DFT results

Ir2MnSn [I4/mmm] by derived from the RPA on the volume (on r2SCAN's orbitals) → density (RPA) 14.93 g/cc
Pt3AlO2 [P-3m1] by derived from the RPA on the volume (on r2SCAN's orbitals) → density (RPA) 14.69 g/cc
La3YO6 [C2/m] by derived from the RPA on the volume (on r2SCAN's orbitals) → density (RPA) 6.39 g/cc
Re3HSe4 [P-1] by derived from the RPA on the volume (on r2SCAN's orbitals) → density (RPA) 9.08 g/cc
MnCo2Sn3 [Cmmm] by derived from the RPA on the volume (on r2SCAN's orbitals) → density (RPA) 8.34 g/cc